Calculated properties

Task: estimate the r2SCAN result for Zn substituting for Si (site 1 of 3) in Co3Ni2Si10 (I4/mmm) (10% Zn).
Answer: a 3.786 Å, unit cell dimension c 26.84 Å, mean distance between the dopant and its 4 nearest neighbours 2.396 Å and change in average atomic volume 1.653 %

Q: What does r2SCAN give for tetragonal Au4MgBa2Si3 (P-4m2, tetragonal)?
A: The a is 4.550 Å and the unit cell dimension c is 10.58 Å.

Task: estimate the r2SCAN result for Cd_Ga (site 3 of 4) in orthorhombic Ga6PSb5 (Pmm2, orthorhombic) (1 in 24).
Answer: a 4.252 Å, b lattice parameter 12.84 Å, unit cell dimension c 6.019 Å, mean distance between the dopant and its 4 nearest neighbours 2.733 Å and change in average atomic volume 0.578 %

Task: estimate the r2SCAN result for Au_Hg in hexagonal Hg3AsS4Br (P6_3mc, hexagonal) (1 in 12).
Answer: a 7.499 Å, unit cell dimension c 9.689 Å, mean distance between the dopant and its 3 nearest neighbours 2.404 Å and change in average atomic volume -0.356 %

Q: What does rev-vdW-DF2 give for rhombohedral BiSbSeTe2 (R3m, rhombohedral)?
A: The a is 4.289 Å, the unit cell dimension c is 59.64 Å, the crystallographic density Dx is 6.973 g/cm^3, the mean nearest-neighbor separation is 3.008 Å and the mean layer spacing is 9.940 Å.

Task: estimate the r2SCAN result for Hg substituting for Ag in chalcopyrite AgGaS2 (I-42d) (1 in 8).
Answer: a 5.806 Å, unit cell dimension c 10.39 Å, mean distance between the dopant and its 4 nearest neighbours 2.696 Å and change in average atomic volume 1.784 %

Task: estimate the r2SCAN result for S_As in orthorhombic K2SiAs2 (Ibam, orthorhombic) (1 in 12).
Answer: a 7.004 Å, b lattice parameter 13.28 Å, unit cell dimension c 6.325 Å, mean distance between the dopant and its 2 nearest neighbours 2.356 Å and change in average atomic volume -0.747 %

Q: What does r2SCAN give for Au_V (10-fold site) in orthorhombic V3SrO7 (Pmmn, orthorhombic) (16.7% Au)?
A: The a is 5.292 Å, the b lattice parameter is 10.28 Å, the unit cell dimension c is 5.717 Å, the average distance from the dopant atom to the nearest neighboring atom is 1.870 Å and the change in average atomic volume is 3.979 %.

Task: estimate the r2SCAN result for monoclinic Ga3In3P5As (Pm, monoclinic).
Answer: a 6.996 Å, b lattice parameter 4.034 Å and unit cell dimension c 9.933 Å

Task: estimate the r2SCAN result for W_Cr in monoclinic Au2Pd3Cr (C2/m, monoclinic) (1 in 6) (remark: not the ground state).
Answer: a 4.056 Å, b lattice parameter 12.19 Å, unit cell dimension c 7.638 Å, mean distance between the dopant and its 12 nearest neighbours 2.747 Å and change in average atomic volume 0.188 %

Q: What does r2SCAN give for Ta substituting for Zr in ZrPd7As2 (I4/mmm) (1 in 5)?
A: The a is 4.049 Å, the unit cell dimension c is 20.06 Å, the mean distance between the dopant and its 12 nearest neighbours is 2.793 Å and the change in average atomic volume is -0.325 %.

Task: estimate the r2SCAN+rVV10 result for Cd_Sb in rhombohedral SnSbAs2 (R3m, rhombohedral) (1 in 7).
Answer: a 3.958 Å, unit cell dimension c 22.00 Å, mean distance between the dopant and its 3 nearest neighbours 2.802 Å and change in average atomic volume -3.225 %

Task: estimate the r2SCAN result for In substituting for Al in Ga3AlP4 (C2221) (1 in 8).
Answer: a 10.95 Å, b lattice parameter 10.94 Å, unit cell dimension c 5.471 Å, mean distance between the dopant and its 4 nearest neighbours 2.508 Å and change in average atomic volume 0.716 %

Task: estimate the r2SCAN+D3(BJ) result for P_Se (site 3 of 7) in triclinic ordered GaTe0.125Se0.875 (P1, triclinic) (1 in 14).
Answer: a 3.810 Å, b lattice parameter 6.590 Å, unit cell dimension c 16.23 Å, mean distance between the dopant and its 3 nearest neighbours 2.326 Å and change in average atomic volume -2.220 %

Q: What does PBEsol give for a (110) film of MnFe2Ge (about 8 Å thick)?
A: The a is 3.974 Å, the b lattice parameter is 5.621 Å, the mean nearest-neighbor separation is 2.408 Å and the vertical distance between the top and bottom atoms is 6.564 Å.

Task: estimate the r2SCAN result for orthorhombic Ru11MnLa6Sb12 (Cmm2, orthorhombic).
Answer: a 6.472 Å, b lattice parameter 19.41 Å and unit cell dimension c 10.41 Å